DFT results

At the GGA-PBEsol level, TaNb3As2Bi2 (Cm) shows a smallest first-neighbour distance of tantalum of 2.571 Å and a longest Ta bond length in the first coordination shell of 2.896 Å.
At the r²SCAN level, YLuTa2O8 (C2) shows a smallest first-neighbour distance of tantalum of 1.866 Å and a longest Ta bond length in the first coordination shell of 1.949 Å.
According to GGA-PBEsol, TaNbO5 (P2/m) has a smallest first-neighbour distance of tantalum of 1.816 Å and a longest Ta bond length in the first coordination shell of 2.053 Å.
According to GGA-PBE, Ta3S4 (C2/m) has a smallest first-neighbour distance of tantalum of 2.459 Å and a longest Ta bond length in the first coordination shell of 2.839 Å.
According to r²SCAN, Ta2W2Mo3 (C2/m) has a smallest first-neighbour distance of tantalum of 2.744 Å and a longest Ta bond length in the first coordination shell of 2.791 Å.
According to PBE+D3(BJ), InTaS2Se2 (Pm) has a smallest first-neighbour distance of tantalum of 2.403 Å and a longest Ta bond length in the first coordination shell of 2.689 Å.
At the GGA-PBE level, ScTaMo2 (P2/m) shows a smallest first-neighbour distance of tantalum of 2.754 Å and a longest Ta bond length in the first coordination shell of 3.298 Å.
According to GGA-PBE, HfTa2Nb4N7 (Cm) has a smallest first-neighbour distance of tantalum of 2.118 Å and a longest Ta bond length in the first coordination shell of 2.259 Å.
At the r²SCAN level, TiTa5Ru6 (P2/m) shows a smallest first-neighbour distance of tantalum of 2.627 Å and a longest Ta bond length in the first coordination shell of 2.934 Å.
At the PBE+D3(BJ) level, PdTaNbS6 (Cm) shows a smallest first-neighbour distance of tantalum of 2.472 Å and a longest Ta bond length in the first coordination shell of 2.589 Å.
According to GGA-PBE, tantala (Pmmn) (under 3 GPa) (remark: doubtful) has a smallest first-neighbour distance of tantalum of 1.907 Å.
According to r²SCAN, Sn2TiTaO6 (Pmm2) (+2% biaxial strain in the (001) plane) (remark: doubtful) has a smallest first-neighbour distance of tantalum of 1.892 Å and a longest Ta bond length in the first coordination shell of 2.104 Å.
At the GGA-PBEsol level, HfTa2Nb3C6 (Cm) shows a smallest first-neighbour distance of tantalum of 2.211 Å and a longest Ta bond length in the first coordination shell of 2.234 Å.
At the r²SCAN level, TiTa3Nb2C3 (Cm) shows a smallest first-neighbour distance of tantalum of 2.156 Å and a longest Ta bond length in the first coordination shell of 2.202 Å.
At the GGA-PBE level, TaMoN2 (C2/m) shows a smallest first-neighbour distance of tantalum of 2.180 Å and a longest Ta bond length in the first coordination shell of 2.250 Å.
At the r²SCAN level, lanthanum tantalate (P2/c) shows a smallest first-neighbour distance of tantalum of 1.868 Å and a longest Ta bond length in the first coordination shell of 2.216 Å.
According to PBE+D3(BJ), TaPtS4 (P2/m) has a smallest first-neighbour distance of tantalum of 2.435 Å and a longest Ta bond length in the first coordination shell of 2.480 Å.
At the r²SCAN level, ordered Ta0.25Nb0.75C (C2/m) shows a smallest first-neighbour distance of tantalum of 2.225 Å and a longest Ta bond length in the first coordination shell of 2.226 Å.
According to GGA-PBEsol, Ta3VO10 (Pm) (remark: doubtful) has a smallest first-neighbour distance of tantalum of 1.847 Å.
At the r²SCAN level, TiTaVSi6 (P2) shows a smallest first-neighbour distance of tantalum of 2.588 Å and a longest Ta bond length in the first coordination shell of 2.727 Å.
According to r²SCAN, aluminum tantalate (C2/m) has a smallest first-neighbour distance of tantalum of 1.811 Å and a longest Ta bond length in the first coordination shell of 2.276 Å.
According to GGA-PBE, TaNb5N6 (Cm) has a smallest first-neighbour distance of tantalum of 2.195 Å and a longest Ta bond length in the first coordination shell of 2.207 Å.
At the GGA-PBE level, Ta4Nb4As3P5 (Pm) shows a smallest first-neighbour distance of tantalum of 2.515 Å and a longest Ta bond length in the first coordination shell of 2.637 Å.